HgPbO2 (space group #51) was studied in vdW-DF-cx (remark: doubtful: it relaxed to a cell whose proportions differ from the given one's by over 8%), where its lowest Γ-point phonon frequency excluding acoustic modes (imaginary reported as negative) equals 45.84 cm^-1.
Within PBE+D3(BJ), Si2CGe (space group #115) is found to have a lowest Γ-point phonon frequency excluding acoustic modes (imaginary reported as negative) of 142.3 cm^-1.
AlScN2 (space group #166) was studied in PW91, where its lowest Γ-point phonon frequency excluding acoustic modes (imaginary reported as negative) equals 204.0 cm^-1.
AlNaS2 (space group #141) was studied in DFT (PBEsol), where its lowest Γ-point phonon frequency excluding acoustic modes (imaginary reported as negative) equals -183.0 cm^-1, its one-third of the trace of the high-frequency dielectric tensor equals 6.219, its static refractive index n(0) averaged over directions equals 2.494 and its birefringence (n_e − n_o) equals -0.109.
Within DFT (PBEsol), RhPtAl2 (space group P4/mmm) (-0.75% biaxial strain in the (001) plane) is found to have a lowest Γ-point phonon frequency excluding acoustic modes (imaginary reported as negative) of 106.1 cm^-1.
LaSc3 (space group #225) was studied in DFT (r2SCAN), where its lowest Γ-point phonon frequency excluding acoustic modes (imaginary reported as negative) equals 105.5 cm^-1.
Within Tersoff (force field), SiO2 (silica) (space group #182) (at 2 gigapascals) is found to have a lowest Γ-point phonon frequency excluding acoustic modes (imaginary reported as negative) of -199.8 cm^-1.
Within PET-OMAD-S+D3(BJ) (machine-learned potential), Sc2GaInN4 (space group #111) (keeping the InGaAl2N4 lattice) is found to have a lowest Γ-point phonon frequency excluding acoustic modes (imaginary reported as negative) of 104.7 cm^-1.
Within DFT (PBE), ZnMgO2 (space group #166) (uniaxial [0001] strain of +4.5%) is found to have a lowest Γ-point phonon frequency excluding acoustic modes (imaginary reported as negative) of 127.5 cm^-1 and a one-third of the trace of the high-frequency dielectric tensor of 4.160.
A free-standing 2D crystal of PbO (lead(II) oxide) (uniaxial strain ε_xx = +0.5%, x ∥ shortest lattice vector) was studied in DFT (r2SCAN), where its lowest Γ-point phonon frequency excluding acoustic modes (imaginary reported as negative) equals 52.49 cm^-1.
Within PET-OMat-S (machine-learned potential), RuFe3Si4 (space group R3) (-1% biaxial strain in the (0001) plane) is found to have a lowest Γ-point phonon frequency excluding acoustic modes (imaginary reported as negative) of 185.5 cm^-1.
Within RPBE, Cu2O (space group Pn-3m) (+2.4% biaxial strain in the (001) plane) is found to have a lowest Γ-point phonon frequency excluding acoustic modes (imaginary reported as negative) of 67.72 cm^-1.